Calculated properties

4H-silicon carbide (P6₃mc), complex formed by scandium incorporated on the silicon sublattice and vanadium incorporated on the silicon sublattice, most favourable atomic arrangement for each defect charge | DD-r2SCAN (remark: not checked against measurements) | relaxation volume (charge 0): 11.5 Å³ | slope of the formation energy with tensile biaxial strain in the (001) plane (charge 0): -380 meV/% | slope of the formation energy with tensile strain under uniaxial stress along [100] (charge 0, minimum over orientations): -157 meV/% | slope of the formation energy with tensile strain under uniaxial stress along [100] (charge 0, maximum over orientations): -142 meV/%